First-principles data

tetragonal Mg3Ag2P2S in P4/mmm, no. 123 was studied in WC, where its calculated band gap equals 0.0 eV.

Within WC, CsSnI2Br perovskite in P4/mmm, no. 123 is found to have a calculated band gap of 0.3 eV. When CsSnI2Br (phase not stated) is measured, the optical gap is 1.37 eV (Tauc plot).

Within DSH, C16H20S2 in P-1 (at 2 GPa) is found to have a calculated band gap of 4.3 eV.

Within DFT-HSE06, SrCoSb in P63/mmc (on the lattice of SrPdSb) (remark: doubtful) is found to have a calculated band gap of 0.3 eV.